DFT results

At the RPBE//rev-vdW-DF2 level, the reaction Ni(tmeda)Cl2* + BH2* → Ni(tmeda)Cl* + BH2Cl* on Ni(111) (tmeda: tetramethylethylenediamine) (remark: the path may rise further; the barrier may be far too high, as the path may not begin at the reactant's lowest pose; only an estimate, as no saddle converged) shows an activation barrier from the separately adsorbed reactants of 0.22 eV.

According to DFT (r2SCAN), P21/c HfO2 with 6.25% of the cations replaced by Ce (epitaxially strained to the (001) plane of the polar phase at +3% biaxial strain, in its own lowest-energy orientation, single Hf30Ce2O64 SQS) (remark: not checked against measurements) has a theoretical band gap (counting any defect levels) of 2.40 eV.

According to rev-vdW-DF2, the band of the antisymmetric Si-O stretch of O bonded to two Si (the 3rd highest in wavenumber of 3 such; one mode per cell) on a-SiO2 with OSi(CH3)3 and OH surface densities of 2.1 and 2.1 nm⁻² (A_cell = 1.5 nm²) (remark: not checked against measurements; one small patch, and a learned potential made the glass) has an infrared intensity (per cell, field normal to the surface) of 42 km/mol.

At the RPBE//r²SCAN+rVV10 level, the reaction In* + 3 F* + 3 CH3OH(g) → In vacancy + In(OCH3)3(g) + 3 HF(g) at a top In atom (originally bonded to 3 O and 3 F) on F-terminated bixbyite In2O3(111) (3.4 F nm⁻²) (A = 1.78 nm² per surface cell) (remark: r2SCAN+rVV10 missed its lab check on which materials etch) shows an overall reaction energy per atom removed of 5.04 eV.

According to r²SCAN+rVV10//rev-vdW-DF2, CH3NH2(ads) → CH2NH2(ads) + H(ads) on HfN(100) with mixed Hf/N termination (remark: the same calculation in rev-vdW-DF2 missed its lab check; the program warned about an electronic state) has an activation barrier from the adsorbed reactant of 1.38 eV and an energy of the transition state relative to the gas-phase reactant of 0.04 eV.

According to ωB97M-V//ωB97X-D3(BJ), gaseous Si(nBu)F3 (name: butyltrifluorosilane) (remark: not checked against measurements; the ion is at best metastable) has an anion vertical detachment energy of 1.57 eV.

At the transition-state theory with Eckart tunneling on ωB97M-V//ωB97X-D3(BJ) level, the gas-phase ligand exchange BBr3 + Al(CH3)3 → BBr2CH3 + Al(CH3)2Br (remark: not checked against measurements; overstated, as the saddle lies below the reactants) shows a log10 of the reaction probability per collision (100 °C, high-pressure limit) of -6.1, a log10 of the reaction probability per collision (200 °C, high-pressure limit) of -6.0, a log10 of the reaction probability per collision (300 °C, high-pressure limit) of -5.8 and a log10 of the reaction probability per collision (400 °C, high-pressure limit) of -5.7.

At the r²SCAN-D4/SMD//B3LYP-D4 level, the aqueous cleavage of the Si-Ge bond of SiH2(OH)-GeH3 (a cluster model of SiGe) by OH⁻ (3 further explicit waters, etchant at 1 mol/L, associative path) (remark: this method missed its lab check) shows a Gibbs energy of the reactant complex relative to the separated reactants (25 °C) of -20.1 kJ/mol, a Gibbs energy of the first transition state relative to the separated reactants (Si-O forms, 25 °C) of 37.2 kJ/mol, a Gibbs energy of the first intermediate relative to the separated reactants (adduct, 25 °C) of 5.0 kJ/mol, a Gibbs energy of the second intermediate relative to the separated reactants (with the bond broken and a new group on the center, 25 °C) of -33.9 kJ/mol, a Gibbs energy of the third transition state relative to the separated reactants (H transfer, 25 °C) of -29.5 kJ/mol and a Gibbs energy of the product complex relative to the separated reactants (25 °C) of -92.3 kJ/mol.